compound & space group & theory & remark & result \\
\hline
Bi₂TeSe₂ & Immm, #71 & r2SCAN and r2SCAN+rVV10 & has imaginary modes & electronic permittivity 23.2; refractive index 4.82; birefringence 1.064; reflectance below the gap 0.431; electronic polarisability 35.1 Å³ per formula unit; highest polar longitudinal frequency 156 cm-1 \\
Ba₂TbSbO₆ & Fm3̄m, #225 & DFT (r2SCAN) & has imaginary modes & electronic permittivity 3.98; ionic permittivity 18.7; refractive index 1.99; birefringence 0.000; reflectance below the gap 0.110; electronic polarisability 18.0 Å³ per formula unit \\
Li₂SrSnS₄ & I4̄2m, #121 & hybrid DFT (HSE06) & - & electronic permittivity 4.54; refractive index 2.13; birefringence 0.018; reflectance below the gap 0.130; electronic polarisability 23.2 Å³ per formula unit \\
Ruddlesden–Popper NaPrTiO₄ & - & hybrid DFT (HSE06) & - & electronic permittivity 3.92; refractive index 1.98; birefringence 0.069; reflectance below the gap 0.108; electronic polarisability 10.7 Å³ per formula unit \\